First-principles data

With r²SCAN+rVV10, we obtain for Sn2PbBaO6 in R3 a cell volume per atom of 13.8 Å³/atom.
With r2SCAN, we obtain for ordered Ga1.5Al0.5O3 in P-1 a cell volume per atom of 10.2 Å³/atom.
With r²SCANh, we obtain for TaBeYO5 in C2/c a calculated energy gap of 5.18 eV.
Calculations on AlFeN2(118) in P-4m2 with r2SCAN yield a surface energy γ of 2.12 J/m^2.
Calculations on W6Cs2Br3Cl11(10-11) in P31c with r2SCAN yield a surface energy γ of 0.11 J/m^2.
Calculations on Zr3N2(10-14) in R-3c with r2SCAN yield a surface energy γ of 2.25 J/m^2.
Calculations on vanadium dihydride in I4/mmm with r2SCAN yield a magnetic moment of 0.00 μ_B/atom.
With r2SCAN, we obtain for Ti3MgN4 in R-3m a minimum principal-axis plasma energy ħω_p,min of 2.43 eV, a second-highest principal plasma energy divided by the highest of 1, a fraction of incident solar radiation absorbed by a flat surface of 47 %, a daylight transmittance at a film thickness of 200 nm of 2 %, a plasmonic quality factor −ε1/ε2 at 555 nm of 0.00 and a R at 555 nm of 17 %.